{"formula": "Si: the Si(001) surface with 1 Cl, 2 F and 1 H added, structure 4fd71c", "xc": "PBEsol", "energy relative to the starting structure [eV]": -2.71}